* Cr$_2$GaC MAX phase: PBEsol+DMFT largest paramagnetic-state d-shell local moment at long times 0.373 μ_B, max. instantaneous d moment 1.951 μ_B